Relaxed structures from a DFT study of C on Al's site next to Cl on O's site in Al2O3 (R-3c)

They can include metastable forms, forms that only their symmetry keeps from distorting, and reference structures, such as a clean host or a free molecule. Many lattices were held, and may come from another functional. Learned potentials proposed many of the starting structures, and made any amorphous part.

A supercell with the defect (31 Al, 1 C, 1 Cl and 47 O atoms), relaxed in r2SCAN:
80
Lattice="4.7596 8.2438 0 9.5191 0 0 4.7596 -2.7479 -8.6642" pbc="T T T"
Al 9.5 -0.023 -8.353
Al 14.278 -0.002 -8.417
Al 16.665 4.155 -8.378
Al 11.917 4.11 -8.335
O 5.669 -1.38 -7.576
O 10.453 -1.374 -7.581
O 7.821 -0.103 -7.597
O 12.632 -0.098 -7.583
O 10.246 1.491 -7.609
O 15.016 1.48 -7.585
O 12.839 2.708 -7.601
O 8.063 2.767 -7.613
O 10.257 4.026 -7.592
O 15.023 3.999 -7.582
O 12.619 5.606 -7.576
O 17.429 5.643 -7.611
Al 7.137 1.399 -6.763
Al 11.895 1.378 -6.748
Al 9.528 5.498 -6.741
Al 14.277 5.494 -6.538
Al 9.536 2.777 -6.354
Al 7.128 -1.362 -6.266
Al 11.913 -1.375 -6.279
Al 14.269 2.75 -6.256
O 8.744 -1.371 -5.548
O 8.558 1.461 -5.457
O 13.508 4.164 -5.515
O 15.851 5.467 -5.54
O 4.055 -1.49 -5.407
O 6.396 0.143 -5.416
O 11.153 0.127 -5.437
O 13.351 1.353 -5.409
O 11.162 2.625 -5.43
O 6.387 2.665 -5.384
O 8.835 4.237 -5.428
O 11.021 5.499 -5.368
Al 9.407 0.067 -4.755
Al 7.163 4.185 -4.67
Al 4.76 -0.004 -4.58
Al 11.999 4.086 -4.62
Al 11.878 1.345 -4.11
Al 7.098 1.406 -4.107
Al 9.568 5.481 -4.107
Cl 15.052 6.758 -3.417
O 8.051 0.022 -3.273
O 10.21 1.249 -3.265
O 7.796 2.906 -3.252
O 3.328 -0.026 -3.24
O 5.48 1.257 -3.232
O 12.59 2.802 -3.227
O 10.49 4.127 -3.239
O 7.898 5.342 -3.233
O 10.292 6.966 -3.238
O 5.398 4.156 -3.121
O 12.822 5.28 -3.129
C 14.129 5.163 -2.604
Al 9.5 2.766 -2.432
Al 11.922 6.913 -2.358
Al 4.672 2.625 -2.324
Al 7.368 6.84 -2.264
Al 4.819 -0.009 -1.911
Al 9.504 0.114 -1.867
Al 11.825 4.038 -1.871
Al 7.188 4.094 -1.875
O 1.668 -0.128 -1.093
O 6.426 -0.099 -1.077
O 4.034 1.414 -1.059
O 8.747 1.543 -1.093
O 10.939 2.682 -1.078
O 6.195 2.753 -1.085
O 8.836 4.017 -1.089
O 11.206 5.602 -1.097
O 13.342 6.987 -1.059
O 3.907 3.851 -0.984
O 6.547 5.6 -1.031
O 8.691 6.879 -1.048
Al 4.754 5.479 -0.468
Al 2.389 1.336 -0.208
Al 7.113 1.389 -0.214
Al 9.568 5.501 -0.201

A supercell with the defect (31 Al, 1 C, 1 Cl and 47 O atoms), relaxed in HSE06:
80
Lattice="4.7596 8.2438 0 9.5191 0 0 4.7596 -2.7479 -8.6642" pbc="T T T"
Al 9.499 -0.022 -8.35
Al 14.278 -0.002 -8.417
Al 16.665 4.155 -8.374
Al 11.916 4.109 -8.332
O 5.669 -1.38 -7.576
O 10.453 -1.373 -7.581
O 7.819 -0.104 -7.596
O 12.633 -0.099 -7.583
O 10.246 1.49 -7.609
O 15.016 1.48 -7.585
O 12.839 2.707 -7.601
O 8.062 2.767 -7.614
O 10.257 4.026 -7.592
O 15.023 3.998 -7.583
O 12.618 5.606 -7.577
O 17.429 5.644 -7.611
Al 7.137 1.399 -6.766
Al 11.894 1.377 -6.749
Al 9.529 5.497 -6.743
Al 14.277 5.494 -6.538
Al 9.537 2.776 -6.36
Al 7.129 -1.362 -6.265
Al 11.914 -1.376 -6.278
Al 14.268 2.749 -6.256
O 8.743 -1.372 -5.548
O 8.557 1.462 -5.459
O 13.506 4.163 -5.518
O 15.852 5.467 -5.541
O 4.057 -1.491 -5.407
O 6.396 0.144 -5.416
O 11.153 0.125 -5.434
O 13.35 1.353 -5.409
O 11.162 2.623 -5.432
O 6.386 2.666 -5.383
O 8.838 4.238 -5.431
O 11.023 5.498 -5.367
Al 9.405 0.068 -4.759
Al 7.169 4.186 -4.677
Al 4.76 -0.004 -4.581
Al 11.998 4.081 -4.625
Al 11.877 1.343 -4.109
Al 7.096 1.406 -4.107
Al 9.571 5.482 -4.107
Cl 15.047 6.751 -3.413
O 8.051 0.023 -3.274
O 10.209 1.247 -3.264
O 7.796 2.907 -3.255
O 3.328 -0.028 -3.241
O 5.479 1.259 -3.232
O 12.588 2.802 -3.229
O 10.493 4.128 -3.24
O 7.898 5.342 -3.236
O 10.294 6.967 -3.238
O 5.389 4.164 -3.112
O 12.833 5.281 -3.123
C 14.123 5.164 -2.607
Al 9.5 2.767 -2.434
Al 11.922 6.916 -2.356
Al 4.67 2.626 -2.323
Al 7.37 6.839 -2.264
Al 4.819 -0.008 -1.911
Al 9.504 0.118 -1.865
Al 11.825 4.036 -1.868
Al 7.188 4.093 -1.875
O 1.668 -0.129 -1.094
O 6.426 -0.098 -1.077
O 4.034 1.414 -1.061
O 8.746 1.545 -1.094
O 10.938 2.68 -1.078
O 6.195 2.754 -1.085
O 8.838 4.017 -1.091
O 11.207 5.602 -1.098
O 13.341 6.991 -1.059
O 3.906 3.848 -0.982
O 6.549 5.6 -1.033
O 8.692 6.879 -1.049
Al 4.753 5.478 -0.485
Al 2.389 1.335 -0.209
Al 7.112 1.391 -0.214
Al 9.569 5.502 -0.202

A supercell with the defect (31 Al, 1 C, 1 Cl and 47 O atoms), relaxed in PBEsol:
80
Lattice="4.7596 8.2438 0 9.5191 0 0 4.7596 -2.7479 -8.6642" pbc="T T T"
Al 14.277 -0.003 -8.418
Al 16.664 4.154 -8.376
Al 9.5 -0.026 -8.349
Al 11.919 4.11 -8.329
O 5.67 -1.381 -7.579
O 10.452 -1.38 -7.579
O 7.818 -0.103 -7.596
O 12.63 -0.1 -7.583
O 10.245 1.491 -7.609
O 15.014 1.479 -7.585
O 12.841 2.705 -7.6
O 8.065 2.764 -7.617
O 10.254 4.024 -7.595
O 15.021 3.999 -7.58
O 12.621 5.609 -7.574
O 17.429 5.645 -7.611
Al 7.135 1.4 -6.765
Al 11.893 1.377 -6.749
Al 9.528 5.496 -6.742
Al 14.277 5.493 -6.543
Al 9.534 2.778 -6.353
Al 7.128 -1.363 -6.264
Al 11.914 -1.377 -6.275
Al 14.267 2.748 -6.254
O 8.745 -1.378 -5.539
O 8.555 1.465 -5.455
O 13.511 4.167 -5.51
O 15.844 5.469 -5.533
O 4.055 -1.492 -5.407
O 6.398 0.142 -5.417
O 11.152 0.122 -5.432
O 13.348 1.351 -5.408
O 11.161 2.622 -5.428
O 6.385 2.66 -5.384
O 8.83 4.236 -5.425
O 11.017 5.498 -5.37
Al 9.406 0.069 -4.757
Al 7.151 4.183 -4.662
Al 4.761 -0.006 -4.581
Al 11.997 4.088 -4.62
Al 11.879 1.344 -4.107
Al 7.1 1.402 -4.106
Al 9.562 5.48 -4.106
Cl 15.045 6.737 -3.422
O 8.056 0.019 -3.274
O 10.209 1.238 -3.269
O 7.796 2.906 -3.254
O 3.325 -0.027 -3.24
O 5.48 1.257 -3.233
O 12.592 2.806 -3.228
O 10.495 4.128 -3.243
O 7.896 5.342 -3.231
O 10.29 6.966 -3.24
O 5.416 4.163 -3.13
O 12.83 5.287 -3.135
C 14.144 5.183 -2.617
Al 9.501 2.766 -2.437
Al 11.924 6.907 -2.364
Al 4.677 2.633 -2.327
Al 7.366 6.84 -2.261
Al 4.82 -0.008 -1.91
Al 9.504 0.111 -1.865
Al 11.831 4.039 -1.871
Al 7.185 4.094 -1.874
O 1.669 -0.132 -1.096
O 6.429 -0.101 -1.078
O 4.036 1.415 -1.057
O 8.745 1.546 -1.097
O 10.938 2.678 -1.083
O 6.193 2.753 -1.084
O 8.839 4.017 -1.091
O 11.208 5.603 -1.099
O 13.342 6.989 -1.057
O 3.91 3.849 -0.984
O 6.552 5.6 -1.026
O 8.691 6.883 -1.04
Al 4.755 5.476 -0.476
Al 2.389 1.337 -0.212
Al 7.113 1.388 -0.216
Al 9.569 5.5 -0.203

A supercell with the defect (31 Al, 1 C, 1 Cl and 47 O atoms), relaxed in RPBE:
80
Lattice="4.7596 8.2438 0 9.5191 0 0 4.7596 -2.7479 -8.6642" pbc="T T T"
Al 14.278 -0.003 -8.417
Al 16.665 4.155 -8.376
Al 9.5 -0.026 -8.348
Al 11.919 4.11 -8.328
O 5.666 -1.382 -7.578
O 10.447 -1.381 -7.579
O 7.821 -0.101 -7.593
O 12.632 -0.097 -7.584
O 10.247 1.488 -7.609
O 15.017 1.476 -7.585
O 12.837 2.706 -7.599
O 8.061 2.765 -7.615
O 10.256 4.027 -7.594
O 15.023 4.004 -7.58
O 12.625 5.605 -7.573
O 17.431 5.641 -7.61
Al 7.136 1.401 -6.764
Al 11.892 1.377 -6.749
Al 9.528 5.495 -6.74
Al 14.277 5.492 -6.54
Al 9.534 2.778 -6.353
Al 7.128 -1.363 -6.261
Al 11.913 -1.378 -6.274
Al 14.267 2.748 -6.252
O 8.742 -1.381 -5.531
O 8.56 1.465 -5.454
O 13.513 4.165 -5.505
O 15.844 5.47 -5.53
O 4.052 -1.489 -5.406
O 6.396 0.138 -5.416
O 11.15 0.119 -5.433
O 13.352 1.352 -5.408
O 11.158 2.627 -5.428
O 6.383 2.664 -5.382
O 8.827 4.232 -5.424
O 11.021 5.497 -5.37
Al 9.406 0.067 -4.756
Al 7.148 4.183 -4.659
Al 4.76 -0.006 -4.58
Al 11.997 4.088 -4.621
Al 11.879 1.345 -4.108
Al 7.101 1.402 -4.105
Al 9.561 5.479 -4.106
Cl 15.051 6.743 -3.422
O 8.053 0.019 -3.274
O 10.212 1.243 -3.269
O 7.8 2.901 -3.253
O 3.321 -0.026 -3.24
O 5.482 1.26 -3.233
O 12.593 2.804 -3.228
O 10.489 4.126 -3.243
O 7.898 5.345 -3.23
O 10.292 6.962 -3.24
O 5.417 4.158 -3.147
O 12.825 5.295 -3.149
C 14.144 5.18 -2.622
Al 9.501 2.765 -2.438
Al 11.926 6.905 -2.366
Al 4.677 2.633 -2.327
Al 7.366 6.841 -2.26
Al 4.821 -0.008 -1.911
Al 9.506 0.111 -1.867
Al 11.829 4.039 -1.873
Al 7.188 4.094 -1.874
O 1.667 -0.129 -1.095
O 6.429 -0.098 -1.078
O 4.034 1.413 -1.057
O 8.743 1.542 -1.097
O 10.943 2.677 -1.083
O 6.196 2.755 -1.085
O 8.839 4.02 -1.091
O 11.208 5.599 -1.1
O 13.348 6.987 -1.056
O 3.907 3.854 -0.982
O 6.549 5.596 -1.025
O 8.695 6.882 -1.041
Al 4.755 5.475 -0.476
Al 2.389 1.336 -0.211
Al 7.113 1.389 -0.216
Al 9.57 5.5 -0.202
